DFT results

At the MACE-MPA-0 (machine-learned potential) level, rhombohedral GaAsO3 in R3m shows a ΔHf of -1.61 eV/atom.

In the lab, MgTiO3 (geikielite, rhombohedral, R-3) shows a formation enthalpy of -1573 kJ/mol, or -3.2601 eV/atom (298 K). According to WC, MgTiO3 in R-3 (R-3 order with 62% unlike pairs) (remark: doubtful: it includes the strain energy of another functional's geometry) has a ΔHf of -3.05 eV/atom.